{"formula": "monoclinic In₃BP₃As", "sg": "Cm", "xc": "GFN1-xTB (tight binding)", "remark": "without LO-TO splitting", "top zone-centre optical mode [cm-1]": 631}